Simulation summary

[r²SCAN] HfPd₆V(110) surface (Fm3̄m, No. 225): surface energy = 2.0 J/m²
[r²SCAN] BaSO4 (Cmcm), (010) surface: surface energy = 0.3 J/m²
[r²SCAN] Si₃TiW₄(321) surface (I4/mcm, No. 140): surface energy = 2.5 J/m²
[r²SCAN] CsIO₃(001) surface (P2₁/m, No. 11): surface energy = 0.1 J/m²
[r²SCAN+U] La5Cr5O14 (C2/c), (25-1) surface (remark: may be polar): surface energy = 1.5 J/m²
[r²SCAN] Ca₂O₆ReTi(010) surface (P2₁/c, No. 14): surface energy = 1.5 J/m²
[r²SCAN] Mn₃Nb₂V(202̄5) surface (R3̄m, No. 166): surface energy = 2.6 J/m²
[r²SCAN] Ba₃LiNb₄O₁₅Ru(100) surface (Pmc2₁, No. 26): surface energy = 1.0 J/m²
[r²SCAN] FeBe2 (Fd-3m), (110) surface: surface energy = 2.9 J/m²
[r²SCAN] BiNb₆Sb(001) surface (Fmmm, No. 69): surface energy = 1.5 J/m²
[r²SCAN] Cu6GeWS8 (F-43m), (110) surface (remark: may be polar): surface energy = 0.8 J/m²
[r²SCAN+U] Cu₂F₁₂Ni₂Sr(310) surface (Pn3̄, No. 201): surface energy = 0.8 J/m²
[r²SCAN] FeAg (P4/mmm), (110) surface: surface energy = 1.4 J/m²
[r²SCAN] AlCo₄La(010) surface (Cmmm, No. 65): surface energy = 1.4 J/m²
[r²SCAN] CP₂V₄(224̄1) surface (P6̄2m, No. 189): surface energy = 2.2 J/m²
[r²SCAN] C₂Nb₄Si(131) surface (Cmcm, No. 63): surface energy = 2.3 J/m²
[r²SCAN] B₄Fe₃MnPd(001) surface (P4₂mc, No. 105): surface energy = 1.9 J/m²
[GGA-PBEsol] CdPo(110) surface (Pnnm, No. 58): surface energy = 0.2 J/m²
[r²SCAN+rVV10] GaHg₂LiS₄(101) surface (I4̄, No. 82) (remark: may be polar): surface energy = 0.6 J/m²
[r²SCAN] ScTi4Co3Pd12 (R3m), (01-12) surface: surface energy = 1.9 J/m²
[r²SCAN] Pb2ZrTiO6 (P4mm), (101) surface: surface energy = 1.0 J/m²
[r²SCAN] ZrTi3Mn4Fe4 (P-4m2), (102) surface: surface energy = 2.3 J/m²
[r²SCAN] HfTi₂(112̄1) surface (P6/mmm, No. 191): surface energy = 2.2 J/m²
[r²SCAN] Si₄W₃(103) surface (I4/mmm, No. 139): surface energy = 2.6 J/m²